Computed values

When an interstitial oxygen atom neighboring substitutional platinum in Si (most favourable atomic arrangement for each defect charge) is calculated with HSE (remark: a charge isn't stable at this strain), the thermodynamic transition level 0/-1 above the valence band edge for -2% biaxial strain on (001), in the most stable defect orientation is 0.944 eV.
We ran HSE on Cu on Zn's site next to Ga on Zn's site in wurtzite ZnO (space group P63mc) (charge +1, spin 1/2, about C1 symmetry, nucleus: Zn with 4 O at 1.96 to 1.99 Å, 3.17 Å from the atom with the most spin) (remark: the isotropic part lacks core polarization) and found that its isotropic hyperfine coupling constant of ⁶⁷Zn is -1.57 MHz and its Zn-67 anisotropic HFCC A_dip (A∥ = A_iso + 2A_dip) is -0.20 MHz.
When a substitutional nitrogen impurity at the oxygen site in hexagonal La2O3 (M_tot = 1 μ_B at q = +4, M_tot = 2 μ_B at q = +3, metastable state at q = +4) is calculated with DD-r2SCAN (remark: may be a broken-symmetry spin state; one charge is never the lowest (negative U); the host also self-traps holes; such barriers missed their lab check, and real ones can be far lower), the classical barrier for hole capture at charge state +3 (configuration-coordinate diagram) is 0.03 eV and the Marcus-theory energy barrier to hole capture, initial charge +3 is 0.03 eV.
When a Ga atom (bonded to 4 O; 3.72 Å from the defect) at an O vacancy holding two H (charge +2; as one H on metal and a hydroxyl; the missing O was bonded to 1 In, 1 Ga and 1 Zn; nearest metals Zn at 1.9 Å, Ga at 2.1 Å, In at 2.9 Å, Ga at 3.3 Å and Ga at 3.3 Å) in In-Ga-Zn oxide (amorphous, 1:2:1 metal atomic ratio) is calculated with r²SCAN (remark: not checked against measurements; a learned potential made the glass; without the cell's charged background, about 0.2 eV higher per unit of positive charge; with the core hole its sign may differ), the initial-state ΔBE(Ga 1s) vs. the Ga mean in the defect-free film is 0.35 eV and the change in the atom's initial-state Ga 1s binding energy on introducing the defect is 0.49 eV.
We ran r2SCAN on r2SCAN+rVV10 geometries on a C atom (in C3H9Si; bonded to 3 H and Si; one of 3 alike) of reacted SiMe3(NMe2) (split into C3H9Si (on O) and C3H9N (with CH3 from the slab, with no bond to the surface)) on OCH3-functionalized α-cristobalite SiO2(101) (4.9 groups/nm²) (adsorbate coverage of 0.61 per nm²) (remark: other products may be lower) and found that its C Bader charge (ground state) is -0.66 e, its final-state Bader charge of C, including the core-hole charge is -1.40 e, its extra electrons in the adsorbate's Bader volumes with the core hole relative to the ground state (overestimate of charge transfer) is 0.08 and its spread of the C 1s initial-state shifts across like atoms (highest minus lowest) is 0.26 eV.
We ran r²SCAN on an interstitial carbon atom in MoN (space group #62) (metastable kick-out configuration, C on an N site with that N pushed out, coordinated by 1 N, N relaxed off-lattice, 0.52 Å from nearest ideal N site) and found that its energy quantum of the softest of the three localised carbon vibrations with the host held fixed is 59 meV, its ħω_2 of C in the frozen host (ω1 ≤ ω2 ≤ ω3) is 76 meV and its highest vibrational mode energy ħω of C (host atoms fixed) is 139 meV.
When Ni on W's site beside a vacancy of Se in free-standing monolayer 2H-WSe2 is calculated with HSE (remark: such values missed their lab check), the charge-state transition level (1+/0) referenced to the VBM is 0.27 eV, the charge-state transition level (1+/0) under the CBM is 1.81 eV, the defect level ε(+1/0) with respect to the vacuum level is -5.21 eV, the charge-state transition level (0/1-) referenced to the VBM is 1.32 eV, the charge-state transition level (0/1-) under the CBM is 0.76 eV and the defect level ε(0/-1) with respect to the vacuum level is -4.16 eV.
We ran HSE06 on r2SCAN+rVV10 geometries on polar Pca2₁ HfO2 containing Gd on 12.5% of cation sites together with compensating O-site vacancies on 3.12% of O sites ((001) thin film, in-plane biaxial strain -2%, one Hf28Gd4O62 quasirandom supercell, homogeneous ferroelectric switching along the polar/spacer layer-exchange path) (remark: includes an atom's hop to another site; 4f levels left out) and found that its theoretical bandgap energy (at the transition state) is 5.3 eV.
When indium interstitial in amorphous CaMgSi2O6 (charge state +3, EF at midgap, averaged over the lowest-energy site of each cell) is calculated with r2SCAN+rVV10 on r2SCAN geometries (remark: not checked against measurements; a learned potential made the glass), the solution energy relative to bulk In is 1.20 eV and the E_sol (ref. free In atom) is -1.45 eV.
We ran HSE06 on r2SCAN geometries on an O atom (bonded to 2 In and 2 Ga; 2.43 Å from the defect) at an O vacancy holding two H (charge +2; as one H on metal and a hydroxyl; the missing O was bonded to 2 In and 2 Ga; nearest metals Ga at 1.7 Å, In at 2.3 Å, In at 2.4 Å, Ga at 2.6 Å and In at 3.5 Å) in In-Ga-Zn oxide (amorphous, 3:2:1 metal atomic ratio) (remark: such values missed their lab check; a learned potential made the glass) and found that its electric quadrupole coupling constant C_Q of the O-17 nucleus is -2.17 MHz.
When Ti on Mg's site next to interstitial H in MgO (space group Fm-3m) (charge -1, spin 1, about C3v symmetry, nucleus: H with 1 Ti at 1.69 Å and 3 Mg at 1.79 Å, part of the defect, 1.69 Å from the atom with the most spin) is calculated with DD-PBE0 on HSE06 geometries, the isotropic hyperfine constant a of the ¹H nucleus is -21.9 MHz, the axial component b of the ¹H hyperfine tensor (with A∥ = a + 2b) is 11.3 MHz and the atomic spin population (Voronoi partitioning) is 0.055 electrons.
We ran HSE on Si_Sn defect in a free-standing SnO monolayer (remark: the same atoms are lower as another defect; such sites, shapes and spins missed their lab check) and found that its N_↑ − N_↓ (q = +2) is 0.0 Bohr magnetons, its shortest Si–O bond length, charge state +2 is 1.63 Å, its Bader charge of the Si atom in charge state +2 is 3.28 e, its N_↑ − N_↓ (q = +1) is 1 Bohr magnetons, its shortest Si–O bond length, charge state +1 is 1.59 Å and its Bader charge of the Si atom in charge state +1 is 3.28 e.
We ran r2SCAN on r2SCAN+rVV10 geometries on a Br atom (bonded to Br) of intact adsorbed Br2 on bare (0001) surface of α-Al2O3 (adsorbate coverage of 0.73 per nm²) (remark: less sure, as electrons probably drifted into a level that the hole pulls down; a charge-transfer final state, so the main line may lie higher) and found that its final-state Bader charge of Br, including the core-hole charge is 0.32 e and its extra electrons in the adsorbate's Bader volumes with the core hole relative to the ground state (overestimate of charge transfer) is 0.51.
We ran ωB97M-V/SMD//B3LYP-D4 on the aqueous oxidation of the Ge-Ge bond of GeH3-GeH3 (a cluster model of germanium) by H2O2 with HCl (one-step oxidation by 1 molar preassociated etchant with 3 added explicit waters) (remark: this method missed its lab check; the change with temperature is unreliable; probably too high, as this functional overestimates saddles with a long O-O bond; ωB97M-V's barriers for Ge and SiGe are far above those from measured etch rates) and found that its ΔG‡ at 80 °C (maximum rise in G from the reactants or any prior minimum) is 161.3 kJ/mol and its log10 of the Eyring rate constant per bond (s⁻¹) at 80 °C and 1 M preassociated etchant is -11.0.
We ran harmonic transition-state theory on RPBE//rev-vdW-DF2 on SiH(CH3)3* → Si(CH3)3* + H* on Mo(110) precovered with 4.5 N(CH3)2/nm² (lateral cell area: 1.12 nm²) (remark: the layer rearranges into a higher form than its reference, and a lower one may exist; may be too fast, as any rise to the separated fragments isn't counted) and found that its decadic logarithm of the reactive sticking coefficient at 300 °C in the absence of blocking by the layer is -31.5.
When amorphous-phase Ta36Al54C10 (generated by the melt-quench method, ionic motion neglected) is calculated with PBEsol + Kubo-Greenwood (remark: the same calculation in r2SCAN missed its lab check on glasses; a learned potential made the glass), the ρ0 is 184 uOhm cm.
We ran GGA-PBEsol on the sulfur–vacancy pair moving on the oxygen sublattice in ZrSiO4 (space group #141) (path: the lowest for long-range travel, charge +2) (remark: not checked against measurements) and found that its diffusion energy barrier is 2.38 eV, its migration volume (positive if pressure raises the barrier) is 4.4 Å³, its biaxial strain sensitivity of the activation energy for migration, (001) plane, tension positive is -12 meV/%, its minimum strain derivative of the migration barrier over orientations, uniaxial stress along [100] (tensile strain positive) is -135 meV/% and its upper limit over orientations of the slope of hopping barrier versus tensile strain, uniaxial loading along [100] is 123 meV/%.
We ran HISS on Ge-site N complexed with H in the vicinity of the Ge(001)–GeO2 interface (Ge side of interface 1, d = 4.0 Å) (remark: one site in one model; not checked against measurements) and found that its energy of the passivation reaction with respect to free H2 molecules, for a Fermi level at the center of the Ge bandgap (negative values exothermic) is -0.73 eV.
We ran LAK on r2SCAN geometries on an O atom (bonded to 2 Ga and 2 Zn; 3.61 Å from the defect) at an O vacancy (charge +2; the missing O was bonded to 3 Ga; nearest metals Ga at 2.0 Å, Ga at 2.2 Å, Ga at 2.2 Å, Ga at 3.1 Å and Ga at 3.6 Å) in amorphous Ga-Zn oxide (Ga:Zn = 5:1) (remark: such values missed their lab check; a learned potential made the glass) and found that its electric quadrupole coupling constant C_Q of the O-17 nucleus is -2.54 MHz.
When the etch step CF3I(g) → CF3 (on 1 In) + I (on 1 As) (CF3I breaking its C-I bond) on bare InAs(110) (1.57 nm² cell) is calculated with transition-state theory on rev-vdW-DF2//r2SCAN+rVV10 (remark: not checked against measurements), the log10 r (r in s⁻¹ per free site) from the gas phase at 1 Torr, 25 °C is -3.9, the log10 r (r in s⁻¹ per free site) from the gas phase at 1 Torr, 250 °C is -1.5, the log10 r (r in s⁻¹ per free site) from the gas phase at 1 Torr, 600 °C is 0.0, the lg(k/s⁻¹) at 25 °C, reactant already adsorbed is -1.0, the lg(k/s⁻¹) at 250 °C, reactant already adsorbed is 4.8 and the lg(k/s⁻¹) at 600 °C, reactant already adsorbed is 8.0.
When gaseous Sn(OtBu) (name: (tert-butoxo)tin) is calculated with G0W0@ωB97X-D3(BJ)//ωB97X-D3(BJ) (remark: not checked against measurements), the ionisation energy of occupied level 1, counted from the highest, degenerate levels grouped is 6.5 eV, the ionisation energy of occupied level 2, counted from the highest, degenerate levels grouped is 9.6 eV, the ionisation energy of occupied level 3, counted from the highest, degenerate levels grouped is 10.0 eV, the ionisation energy of occupied level 4, counted from the highest, degenerate levels grouped is 10.0 eV, the ionisation energy of occupied level 5, counted from the highest, degenerate levels grouped is 11.5 eV and the ionisation energy of occupied level 6, counted from the highest, degenerate levels grouped is 12.0 eV.
We ran r²SCAN on vacancy-assisted magnesium migration in V2N (space group #162) (replacing vanadium, with a vanadium-site vacancy as its partner) (remark: this method missed its lab check) and found that its diffusion activation energy at constant vacancy concentration is 2.48 eV.
When a substitutional fluorine impurity at the oxygen site neighboring a substitutional barium impurity at the hafnium site in monoclinic HfO2 (space group #14) (3-fold Hf-coordinated O site, mean distance 2.08 Å, total magnetic moment 1 μB for q = 0 and 0 μB for q = -1) is calculated with DD-r2SCAN (remark: one charge is never the lowest (negative U)), the charge-state transition level (0/1-) referenced to the VBM is 1.83 eV and the charge-state transition level (0/1-) under the CBM is 4.75 eV.
We ran RPBE//rev-vdW-DF2 on chd(ads) → cyclo[CH2CHCHCHCHCH](ads) + H(ads) on PF3-precovered Ir(111) (2.9 PF3 per nm²) (1.03 nm² cell, chd: 1,3-cyclohexadiene) (remark: any barrier to entering the layer is left out) and found that its apparent activation barrier, referenced to the gas-phase reactant is 0.57 eV.
When a substitutional iron impurity at the gallium site neighboring a substitutional aluminum impurity at the gallium site in beta-Ga2O3 (charge +1, spin 2, on the Ga site with 6 O at a mean 2.00 Å and the Ga site with 6 O at a mean 2.00 Å, about C1 symmetry, nucleus: O with 1 Fe at 1.86 Å and 2 Ga at 1.88 to 1.89 Å, 1.86 Å from the atom with the most spin) is calculated with r2SCAN on HSE06 geometries (remark: the ground state is unsure; in a test radical the isotropic part was over 25% off the all-electron value), the ¹⁷O A_iso is -7.67 MHz and the anisotropic part b of the ¹⁷O hyperfine interaction (A∥ = a_iso + 2b) is -3.31 MHz.
When H2O on PF3-precovered Rh(111) (3.0 PF3/nm²) (lateral cell area: 1.01 nm²) is calculated with optB88-vdW//rev-vdW-DF2 (remark: the same calculation in rev-vdW-DF2 missed its lab check on clean surfaces), the adsorbate binding energy (negative = attractive) is -0.61 eV and the adsorption energy relative to that on the clean surface (positive = destabilized) is -0.09 eV.
When octafluorocyclobutane adsorbed on bare Pd(111) (undissociated, 0.95 molecules/nm²) is calculated with r2SCAN+rVV10, the slab deformation energy is 0.00 eV, the adsorbate distortion energy is 0.01 eV, the adsorbate-slab interaction energy, excluding deformation energies is -0.49 eV and the non-local van der Waals contribution to the adsorption energy is -0.38 eV.
When an ordered monolayer of the alcohol C4H10O (R-OH → RO* + H*, R = butyl, H* on a surface anion) on bare monoclinic ZrO2(001) is calculated with optB88-vdW on rev-vdW-DF2 geometries (remark: this kind of calculation missed its lab check), the coverage Γ with the lowest energy per adsorbed molecule (2.48 or 3.73) is 2.48 molecules/nm².
We ran LAK on r2SCAN geometries on an O atom (bonded to 2 In and 1 Ga; 3.29 Å from the defect) at an O vacancy holding two H (charge +2; as one H on metal and a hydroxyl; the missing O was bonded to 2 In and 1 Ga; nearest metals Ga at 1.8 Å, In at 2.1 Å, In at 2.5 Å, Ga at 2.9 Å and Zn at 3.1 Å) in amorphous In-Ga-Zn oxide (In:Ga:Zn = 2:3:1) (remark: such values missed their lab check; a learned potential made the glass) and found that its electric quadrupole coupling constant C_Q of the O-17 nucleus is 4.82 MHz.
When the reaction In(N2H4)2* + 3 F* → In vacancy + InF3(N2H4)2(g) at a top In atom (originally bonded to 6 F) on InF3(01-12) (1.17 nm² cell) is calculated with HSE06-D3(BJ)//r2SCAN+rVV10 (remark: not checked against measurements; a state may be metastable), the desorption energy of the etching product is 4.75 eV.
We ran HSE on a substitutional carbon impurity at the nitrogen site neighboring a substitutional beryllium impurity at the boron site in hexagonal BN (at the measured lattice, charge 0, spin 1, about C2v symmetry, nucleus: B with 3 N at 1.44 to 1.45 Å, 3.74 Å from the atom with the most spin, mean of 2 alike) (remark: the ground state is unsure; in a test radical the isotropic part was over 25% off the all-electron value) and found that its smallest-magnitude principal value of the ¹¹B hyperfine tensor is 2.39 MHz, its boron-11 HFC principal value (second largest in magnitude) is 2.57 MHz, its ¹¹B hyperfine tensor eigenvalue of largest magnitude is 5.41 MHz and its core-polarization contribution to the ¹¹B isotropic hyperfine coupling constant is -0.31 MHz.
When the reaction GeCl3* + H* → GeCl2* + HCl(g) (elimination from an adsorbed fragment; the group's Cl leaves with the other site's H) at two bonded surface atoms (Ge-GeCl3 and Ge-H) on hydrogen-passivated germanium (110) surface outside the reaction site (lateral cell area of 1.36 nm²) is calculated with transition-state theory on HSE06-D3(BJ)//r2SCAN+rVV10 with a ωB97M-V cluster correction (remark: not checked against measurements; the products lie above the transition state), the decadic logarithm of the kinetic constant for passing over the barrier, k in s⁻¹, at 300 °C is -4.8, the decadic logarithm of the kinetic constant for passing over the barrier, k in s⁻¹, at 400 °C is -2.0 and the decadic logarithm of the kinetic constant for passing over the barrier, k in s⁻¹, at 500 °C is 0.0.